Computed values

1. CdSe2Zn in R3m, #160: GGA-PBEsol unit-cell parameter a 4.132 Å, lattice constant c 20.45 Å, ρ_calc 5.532 g/cm^3, mean NN distance 2.490 Å
2. calcium disulphide in I4/mmm, #139: r²SCAN direction-averaged hole mass mh (harmonic mean) 0.778 m0
3. AsBInP in Pmm2, #25: PET-OMat-S (machine-learned potential) ΔEf 0.13 eV per atom
4. zinc tin trioxide in C2/m, #12, +2% [010] uniaxial strain, lateral dimensions fixed: GGA-PBEsol (remark: doubtful) direction-averaged hole mass mh (harmonic mean) 2.857 m0